Q: What does r2SCAN+rVV10 give for single Ni atom on suspended graphene with one C vacancy and N substituted at all 3 rim sites (remark: not checked against measurements; leaving the opening costs more)?
A: The activation energy for penetration of the sheet from the site where it lands is 1.22 eV.

Task: estimate the r2SCAN+rVV10 result for Hf single atom + 2 V_S (adjacent, both top layer) in free-standing 1H-MoS₂ monolayer (remark: not checked against measurements; from below, a trap on the path costs more to leave; leaving the opening costs more).
Answer: out-of-plane diffusion barrier across the sheet from the top side, from the landing site 3.95 eV and permeation barrier through the sheet from the lower side, relative to the adsorption site where the atom lands 1.11 eV

Q: What does r2SCAN+rVV10 give for an Ca adatom on free-standing bicrystalline graphene with a pentagon-heptagon tilt boundary, θ = 21.8° (remark: not checked against measurements)?
A: The activation energy for penetration of the sheet from the site where it lands is 9.92 eV.

Q: What does HSE06+rVV10 on r2SCAN+rVV10 geometries give for one Nb atom on suspended single-layer 1H-MoS₂ with a vacancy cluster of one Mo plus its six nearest-neighbour S atoms (remark: not checked against measurements; the empty opening is metastable; leaving the opening costs more)?
A: The activation energy for penetration of the sheet from the site where it lands is 0.44 eV.

Task: estimate the HSE06+rVV10 on r2SCAN+rVV10 geometries result for single Sn atom on freestanding monolayer h-BN with one N vacancy (remark: not checked against measurements).
Answer: out-of-plane diffusion barrier across the sheet from the top side, from the landing site 5.37 eV and permeation barrier through the sheet from the lower side, relative to the adsorption site where the atom lands 5.37 eV

Q: What does rev-vdW-DF2 on r2SCAN+rVV10 geometries give for single Ir atom on freestanding pristine monolayer InSe (remark: not checked against measurements; a trap on the path costs more to leave)?
A: The activation energy for penetration of the sheet from the site where it lands is 0.69 eV.

Q: What does RPBE on r2SCAN+rVV10 geometries give for a single Ag atom on unsupported pristine trigonal-prismatic (1H) monolayer WSe₂ at 6% equibiaxial tensile strain (remark: not checked against measurements)?
A: The activation energy for penetration of the sheet from the site where it lands is 1.93 eV.

Q: What does HSE06+rVV10 on r2SCAN+rVV10 geometries give for Zn adatom on a free-standing 1T-HfS₂ monolayer containing a single top-layer S vacancy (remark: not checked against measurements)?
A: The out-of-plane diffusion barrier across the sheet from the top side, from the landing site is 2.09 eV and the permeation barrier through the sheet from the lower side, relative to the adsorption site where the atom lands is 1.11 eV.

Task: estimate the RPBE on r2SCAN+rVV10 geometries result for single Pd atom on suspended graphene with a hexavacancy (one C6 ring missing) whose 6 rim atoms are each saturated with one F (remark: not checked against measurements).
Answer: activation energy for penetration of the sheet from the site where it lands 1.86 eV

Task: estimate the HSE06+rVV10 on r2SCAN+rVV10 geometries result for Y adatom on a free-standing 1H-MoSe₂ monolayer with a V_Se2 column vacancy (top and bottom Se of the same column missing) (remark: not checked against measurements; leaving the opening costs more).
Answer: activation energy for penetration of the sheet from the site where it lands 1.92 eV

Task: estimate the rev-vdW-DF2 on r2SCAN+rVV10 geometries result for single Na adatom on a free-standing h-BN monolayer containing a divacancy (remark: not checked against measurements; leaving the opening costs more).
Answer: activation energy for penetration of the sheet from the site where it lands 2.09 eV

Task: estimate the rev-vdW-DF2 result for one Mo atom on free-standing monolayer 1H-TaS2 with two S vacancies, one in each face and as close as they can be (remark: not checked against measurements).
Answer: activation energy for penetration of the sheet from the site where it lands 2.26 eV

Task: estimate the rev-vdW-DF2 on r2SCAN+rVV10 geometries result for single Cr atom on suspended single-layer InSe with one V_Se in the top face (remark: not checked against measurements; a trap on the path costs more to leave; from below, a trap on the path costs more to leave).
Answer: out-of-plane diffusion barrier across the sheet from the top side, from the landing site 0.69 eV and permeation barrier through the sheet from the lower side, relative to the adsorption site where the atom lands 0.39 eV

Task: estimate the r2SCAN+rVV10 result for Re single atom + 2 V_S (adjacent, both top layer) in free-standing 1H-MoS₂ monolayer (remark: not checked against measurements; a trap on the path costs more to leave; from below, a trap on the path costs more to leave).
Answer: out-of-plane diffusion barrier across the sheet from the top side, from the landing site 3.27 eV and permeation barrier through the sheet from the lower side, relative to the adsorption site where the atom lands 0.04 eV

Task: estimate the rev-vdW-DF2 on r2SCAN+rVV10 geometries result for one Sc atom on free-standing pristine monolayer 1H-WS2 (remark: not checked against measurements; assumes that the spin changes freely).
Answer: activation energy for penetration of the sheet from the site where it lands 3.99 eV

Task: estimate the HSE06+rVV10 on r2SCAN+rVV10 geometries result for Pd adatom on a free-standing 1T-HfSe₂ monolayer containing a single top-layer Se vacancy (remark: not checked against measurements).
Answer: out-of-plane diffusion barrier across the sheet from the top side, from the landing site 1.88 eV and permeation barrier through the sheet from the lower side, relative to the adsorption site where the atom lands 0.52 eV